{"compound": "tetragonal Ca2Ag3Ga4Al", "space_group": "P-4m2", "system": "neutral O at an interstitial site, 30-atom supercell", "method": "DFT (r2SCAN)", "largest host-atom relaxation distance [angstrom]": 0.345}
{"compound": "monoclinic SiWO5", "space_group": "C2/c", "method": "hybrid DFT (HSE06)", "calculated width of the largest electronic gap close to E_F [eV]": 3.849, "calculated energy separation between the highest filled and lowest empty states [eV]": 3.849}
{"compound": "tetragonal YZrN2", "space_group": "P4/mmm", "system": "Ti incorporated on the Y sublattice, site fraction 1/8", "method": "DFT (r2SCAN)", "ΔE_sub [eV]": 0.5}
{"compound": "tetragonal BaIr2Sn2", "space_group": "P4/nmm", "system": "(100) facet, film 4.5 angstroms in thickness", "method": "DFT-PBEsol", "surface energy σ [J/m2]": 0.8}
{"compound": "V6CrOs3Ru2", "space_group": "Immm", "method": "hybrid DFT (HSE06)", "mean atomic volume [Å³ per atom]": 13}
{"compound": "monoclinic CaZrSi2O7", "space_group": "C2", "system": "B incorporated on the Si sublattice, site fraction 1/6", "method": "DFT-PBEsol", "remark": "doubtful: two programs disagree under PBEsol", "ΔE_sub [eV]": 4.0}
{"compound": "cubic TiTaMoCo", "space_group": "F-43m", "system": "(110) facet, film 8.7 angstroms in thickness", "method": "N12", "electronic density of states near the Fermi level (within about 0.2 eV) [states/eV per atom]": 0.900}
{"compound": "A15 niobium-germanium", "method": "optB88-vdW", "electronic density of states near the Fermi level (within about 0.4 eV) [states/eV per atom]": 1.112}
{"compound": "tetragonal Ba2AgZn3Sn4", "space_group": "P-4m2", "method": "DFT (r2SCAN)", "electronic density of states near the Fermi level (within about 0.4 eV) [states/eV per atom]": 0.315}
{"compound": "La2Co2Pb3GeSi2", "space_group": "C2", "method": "DFT (r2SCAN)", "mean Ge–neighbor distance (2 nearest neighbors) [angstrom]": 2.343, "mean Pb–neighbor distance (2 nearest neighbors) [angstrom]": 2.600}
{"compound": "cubic Mn3Pt", "space_group": "Pm-3m", "system": "Co incorporated on the Mn sublattice, site fraction 1/24", "method": "DFT-PBEsol", "remark": "doubtful", "electronic density of states near the Fermi level (within about 0.4 eV) [states/eV per atom]": 0.881, "spin polarisation of the electronic states near the Fermi level [%]": 1.23, "largest local magnetic moment (spin contribution) [μ_B]": 2.667}
{"compound": "monoclinic ordered Zr0.5Ti0.5SSe", "space_group": "P2/m", "method": "TPSS", "electronic density of states near the Fermi level (within about 0.4 eV) [states/eV per atom]": 0.186}
{"compound": "Pd4Cu3As", "space_group": "I4/mmm", "system": "Ge substituting for As, 1 in 4", "method": "DFT-PBEsol", "electronic density of states near the Fermi level (within about 0.4 eV) [states/eV per atom]": 0.401}
{"compound": "tetragonal K2TeI4", "space_group": "I4/mmm", "method": "PBEsol+D3", "heat of formation [eV/atom]": -1.3}
{"compound": "hexagonal LaBr3", "space_group": "P63/m", "system": "(0001) surface, 6.7 Å film", "method": "r2SCAN+D4", "valence band maximum below the vacuum level [eV]": 6.8}
{"compound": "trigonal ZrTi2SnS8", "space_group": "P3m1", "system": "Se incorporated on the S sublattice (site 2 of 8), site fraction 1/24", "method": "r2SCAN+rVV10", "ΔE_sub [eV]": 0.5}
{"compound": "RbSbTe2", "space_group": "R3m", "system": "(11-20) surface, 4.4 Å film", "method": "GW (G₀W₀@PBEsol)", "calculated band gap [eV]": 3.1}
{"compound": "TiVN", "space_group": "P3m1", "method": "PET-OMat-S (machine-learned potential)", "C44 [GPa]": 64.82, "ν_H": 0.304, "polycrystalline longitudinal sound velocity [km s⁻¹]": 7.546, "transverse elastic wave velocity in the polycrystal [km s⁻¹]": 4.002, "elastic-constant Debye temperature T_D [K]": 589.7}
{"compound": "rhombohedral Ba3SeF3", "space_group": "R-3", "system": "As incorporated on the Se sublattice, site fraction 1/4", "method": "DFT-PBEsol", "calculated width of the largest electronic gap close to E_F [eV]": 0.517, "calculated energy separation between the highest filled and lowest empty states [eV]": 0.000}
{"compound": "monoclinic LuScTa2O8", "space_group": "P2", "system": "Zr incorporated on the Ta sublattice (site 2 of 2), site fraction 1/4", "method": "mBJ", "total spin moment per cell [μ_B]": 1, "largest local magnetic moment (spin contribution) [μ_B]": 0.399}
{"compound": "cubic NaMoF6", "space_group": "Fm-3m", "system": "(001) facet, film 4.2 angstroms in thickness", "method": "HSE03", "net spin moment [μB/atom]": 0.1}
{"compound": "rhombohedral In2Ga2BAs5", "space_group": "R3m", "system": "(11-20) facet, film 6.0 angstroms in thickness", "method": "v2-sregTM", "valence band maximum below the vacuum level [eV]": 4.7}
{"compound": "PdNiSn2", "space_group": "P-3m1", "method": "AM05", "remark": "doubtful: it includes the strain energy of another functional's geometry", "heat of formation [eV/atom]": -0.3}
{"compound": "PbCd3Se3Te", "space_group": "Pmm2", "system": "neutral Se vacancy (next to 3 Cd and 1 Pb), 32-atom cell", "method": "hybrid DFT (HSE06)", "calculated width of the largest electronic gap close to E_F [eV]": 1.536, "calculated energy separation between the highest filled and lowest empty states [eV]": 1.536}
{"compound": "orthorhombic Hf2Au8Zn", "space_group": "Immm", "system": "(001) facet, film 19.0 angstroms in thickness", "method": "DFT (r2SCAN)", "electronic density of states near the Fermi level (within about 0.2 eV) [states/eV per atom]": 0.363}
{"compound": "cubic CrNi3Te4", "space_group": "P-43m", "system": "neutral missing Te atom, 32-atom supercell", "method": "DFT-PBEsol", "remark": "doubtful", "total spin moment per cell [μ_B]": 1.025}
{"compound": "rhombohedral Ti7Cr6", "space_group": "R-3m", "method": "TM", "electronic density of states near the Fermi level (within about 0.4 eV) [states/eV per atom]": 1.241}
{"compound": "niobium (Nb)", "method": "vdW-DF3-opt1", "electronic density of states near the Fermi level (within about 0.4 eV) [states/eV per atom]": 1.413}
{"compound": "rhombohedral Tl2MnSnBr6", "space_group": "R-3", "method": "DFT (LDA)", "remark": "doubtful", "m_e* [m0]": 0.90}
{"compound": "hexagonal KYO2", "space_group": "P6_3/mmc", "system": "(11-20) facet, film 3.4 angstroms in thickness", "method": "N12-SX", "calculated min. direct gap [eV]": 3.510}
{"compound": "orthorhombic BaHfSe3", "space_group": "Cmcm", "method": "hybrid DFT (HSE06)", "lattice parameter a [angstrom]": 5.198, "unit cell dimension b [angstrom]": 21.71, "unit-cell edge length c [angstrom]": 5.253, "volumetric mass density [g/cc]": 6.191, "average nearest-neighbor distance ⟨d_NN⟩ [angstrom]": 2.719, "smallest interatomic separation [angstrom]": 2.541}
{"compound": "YSc4InN6", "space_group": "P-3m1", "system": "neutral H interstitial, 36-atom cell, from the pure elements", "method": "hybrid DFT (HSE06)", "remark": "doubtful: it includes the strain energy of another functional's geometry", "defect formation enthalpy ΔH_f [eV]": 1.1}